First-principles data

a bilayer of SnSSe (Se-Sn-S from the bottom) on SnSe2 in AbC CaB stacking, sites lettered from the bottom, anions in capitals, strained to a common lattice | HSE06-D3(BJ) on r2SCAN+rVV10 geometries (remark: not checked against measurements) | electrostatic potential difference (vacuum above minus vacuum below): -311.8 mV
a bilayer of PtSSe (S-Pt-Se from the bottom) on HfS2 in AbC BcA stacking, sites lettered from the bottom, anions in capitals, strained to a common lattice | rev-vdW-DF2 (remark: not checked against measurements) | electrostatic potential difference (vacuum above minus vacuum below): 666.5 mV | interlayer shear mode frequency in the rigid-layer approximation: 12.3 cm⁻¹ | rigid-layer breathing mode frequency: 29.3 cm⁻¹
bilayer of GaSe-type Ga2SSe (Se-Ga-Ga-S from the bottom) on PtSe2 in AbC CaaC stacking, anion positions in capital letters, lowest plane first, strained to remove the lattice mismatch | optB86b-vdW (remark: not checked against measurements) | electrostatic potential difference (vacuum above minus vacuum below): -167.9 mV
vdW bilayer of In2S3 with α-In2Se3-type layers stacked AcBbA BcCaB and their four-coordinate sides in contact, -2% equibiaxial strain, bottom-up stacking notation, uppercase anions | HSE06-D3(BJ) on r2SCAN+rVV10 geometries (remark: not checked against measurements; a layer's own planes slip at some shifts, so it may keep its form only by symmetry) | electrostatic potential difference (vacuum above minus vacuum below): 10.2 mV